DFT results

Compound  Symmetry  Theory  Result
barium monosilicide  P2_12_12_1, No. 19  r²SCANh  net moment 0.00 μB/atom
Cs2MgAuAs  Cmcm  DFT-r2SCAN  density 5.44 g/cm³; cohesive energy 2.50 eV/atom